Computed values

DFT (r2SCAN) run on Sc2MgHg (space group Fm-3m), (110) surface finished: E_surf = 1.09 J m⁻²
DFT (r2SCAN) run on Pd12GaBi3 (space group P4/mmm), (114) surface finished: E_surf = 0.99 J m⁻²